First-principles data

## reaction Ru(C6H6)(chd)* → Ru(C6H6)* + chd* on Ru(10-15) precovered with 5.9 CO per nm², 1.69 nm² cell, chd: 1,3-cyclohexadiene
optB88-vdW//rev-vdW-DF2 results
remark: the same calculation in rev-vdW-DF2 missed its lab check on clean surfaces' barriers; the barrier may be too high, as the path starts above the reactants' lowest state; DFT didn't follow the whole path; it binds differently on the clean surface
change in transition-state energy from the clean surface, with both energies relative to the gas: 1.69 eV

## reaction Rh(C2H4)2(acac)* → Rh(C2H4)2* + acac* on Rh(111) precovered with 10.2 O per nm², 1.57 nm² cell, acac: acetylacetonate
optB88-vdW//rev-vdW-DF2 results
remark: the same calculation in rev-vdW-DF2 missed its lab check on clean surfaces' barriers; it binds differently on the clean surface
change in transition-state energy from the clean surface, with both energies relative to the gas: 1.91 eV

## the reaction Mo((CH3)3CN)2Cl2* + O* → Mo(CH3C(CH2)(CH3)N)((CH3)3CN)Cl2* + OH* on Mo(110) precovered with 9.1 O per nm², 1.75 nm² cell
optB88-vdW//rev-vdW-DF2 results
remark: the same calculation in rev-vdW-DF2 missed its lab check on clean surfaces' barriers; the clean surface's cell may differ in width
change in transition-state energy from the clean surface, with both energies relative to the gas: 2.28 eV